Calculated properties

Y6P3TeS2 (C2/m) was studied in PET-OMAD-S (machine-learned potential), where its mean atomic volume equals 22.4 Å3/atom. Zr3Se4Te2 (P3m1, trigonal) was studied in HSE06+D3(BJ), where its mean atomic volume equals 25.1 Å3/atom. Within r²SCAN, K2AlTlTe4 (I-42m) is found to have a mean atomic volume of 34.4 Å3/atom. La3AuCu2 (P4/mmm, tetragonal) was studied in r²SCAN+D3(BJ)-ATM, where its mean atomic volume equals 24.8 Å3/atom.